First-principles data

Calculations on CN3Nb2W2 (#25) with DFT-PBEsol yield a lowest zone-center optical phonon frequency (negative if imaginary) of 114.8 cm⁻¹, an EPC constant λ of 0.610 and an electron MFP at 300 K of 4.017 nm.
With MACE-MPA-0 (machine-learned potential), we obtain for As2Ge2TiZr (#99) a lowest zone-center optical phonon frequency (negative if imaginary) of 103.3 cm⁻¹.
Calculations on Al3Nb2TaTi3W3 (#44) with PET-OMat-S+D3(BJ) (machine-learned potential) yield a lowest zone-center optical phonon frequency (negative if imaginary) of 74.15 cm⁻¹.
With EAM (force field), we obtain for TaTiW2 (#6) a lowest zone-center optical phonon frequency (negative if imaginary) of 93.11 cm⁻¹.
With PET-OMAD-S (machine-learned potential), we obtain for C5Mo2Si2Ti (#160) (under biaxial strain of +2% in the (0001) plane, other dimensions fixed) a lowest zone-center optical phonon frequency (negative if imaginary) of 49.14 cm⁻¹.
Calculations on InTi5 (#189) (+0.5% equibiaxial strain in (0001)) with DFT-HSE06 yield a lowest zone-center optical phonon frequency (negative if imaginary) of 113.6 cm⁻¹.
With PET-MAD-S 1.6 (machine-learned potential), we obtain for MgSe3TeZn3 (#6) a lowest zone-center optical phonon frequency (negative if imaginary) of 54.04 cm⁻¹.
With DFT-HSE06, we obtain for AuInZr (#186) a lowest zone-center optical phonon frequency (negative if imaginary) of 66.70 cm⁻¹.
With DFT-r2SCAN, we obtain for OsPSb (Pmn21) a lowest zone-center optical phonon frequency (negative if imaginary) of 103.8 cm⁻¹, an average κL at 300 K of 31.46 W/m-K and a directionally averaged lattice thermal conductivity at 300 K without isotope scattering of 32.96 W/m-K.
Calculations on K2Li2SnTe4 (#42) with MACE-MPA-0+D3(BJ) (machine-learned potential) yield a lowest zone-center optical phonon frequency (negative if imaginary) of 46.11 cm⁻¹.
Calculations on CN3Nb2Ti2 (#38) with MACE-MPA-0 (machine-learned potential) yield a lowest zone-center optical phonon frequency (negative if imaginary) of 152.2 cm⁻¹.
With PET-OMat-S (machine-learned potential), we obtain for AsGaHRb (#156) a lowest zone-center optical phonon frequency (negative if imaginary) of 69.85 cm⁻¹.
With PET-MAD-S 1.6 (machine-learned potential), we obtain for SrCu2 (Fd-3m) a lowest zone-center optical phonon frequency (negative if imaginary) of -30.90 cm⁻¹.
With MACE-MPA-0 (machine-learned potential), we obtain for GeSiW2 (#225) a lowest zone-center optical phonon frequency (negative if imaginary) of 63.51 cm⁻¹.
Calculations on D019 Co3W (#194) with CHGNet 0.3.0 (machine-learned potential) yield a lowest zone-center optical phonon frequency (negative if imaginary) of 84.85 cm⁻¹.
With BLYP, we obtain for ZrFeRhGa (F-43m) a lowest zone-center optical phonon frequency (negative if imaginary) of 161.7 cm⁻¹.